Calculated properties

According to GGA-PBEsol, neutral Ga_Se in a sheet of ordered GaSe0.5S0.5 (32-atom host supercell) (remark: doubtful) has a total spin moment per cell of 0.998 μ_B.

At the RPBE level, an atomically thin sheet of As2Se3 shows an E_vac − E_VBM of 4.87 eV.

According to GGA-PBEsol, the tetragonal CeNi2GaAs (100) surface in I4mm, #107 (8.1 Å thick layer) has a calculated energy band gap of 0.00 eV.

At the GGA-PBE level, the trigonal BaCd2SbBi (11-20) surface in P3m1, #156 (9.9 Å thick layer) shows an E_vac − E_VBM of 3.70 eV.

At the r2SCAN+rVV10 level, Pb_In (site 2 of 3) in rhombohedral ordered In0.6Al0.4As in R3m, #160 (sublattice concentration 1/12) (remark: doubtful: it includes the strain energy of another functional's geometry) shows a ΔE_sub of 1.59 eV.

According to GGA-PBEsol, H_O (next to 1 Mo) in tetragonal ordered W0.5Mo0.5O3 in P4mm, #99 (sublattice concentration 1/24) has a ΔE_sub of 2.79 eV.

At the GGA-PBEsol level, rhombohedral CuCrSe2 in R3m, #160 shows a ΔEf of -0.33 eV per atom.

According to GGA-PBEsol, Al2CS in R3m has a ΔEf of -0.44 eV per atom.